DFT results

When a chromium interstitial defect in tetragonal HfO₂ is calculated with HSE06 (remark: this charge state isn't settled), the minimum Cr–O interatomic distance in charge state -2 is 2.03 angstrom.
We ran r2SCAN on Au on Cd's site in zinc-blende CdTe in F-43m (charge -1) and found that its mean QTAIM charge q(Te) of 3 atoms 2.7 Å from the centre of the defect is -0.43 e, its Q_Te (Bader, single atom at r = 2.8 Å from the defect centre) is -0.43 e and its mean QTAIM charge q(Cd) of 12 atoms 4.6 Å from the centre of the defect is 0.59 e.
When an m-Hf₀.₅Zr₀.₅O₂ (1̄11) slab in vacuum (P21/c, 6 cation layers) (Hf and Zr in alternate planes, bare, 2 Sm on Hf sites and 1 O vacancy per 44 Å² cell, dopants in the second cation layer) is calculated with r2SCAN+rVV10 (remark: not checked against measurements; includes a move of the O vacancy to the surface), the average effective coordination number (ECN) of samarium atoms is 7.2, the ⟨d_bond⟩ of Sm is 2.341 angstrom, the average Bader effective charge of Sm is 2.14 e, the Sm–Sm NN distance is 3.67 angstrom, the d_min(Sm–V_O) is 4.57 angstrom and the average change in host bond vectors far from the dopant sites is 0.07 angstrom.
When the Rh(111)/Pca2_1-Hf₀.₅Zr₀.₅O₂(111)/Rh(111) junction in short circuit (6 cation planes thick, ordered alloy, fcc Rh strained to fit the film, abrupt single-domain model, polarization counted from cubic fluorite, with 1/2 N added for each outermost cation at its top interface) is calculated with RPBE on r2SCAN+rVV10 geometries (remark: not checked against measurements; such voltages were far off in lab checks, mostly with the wrong sign), the built-in bias from the top-minus-bottom electron barrier difference at zero electric displacement is 0.35 V.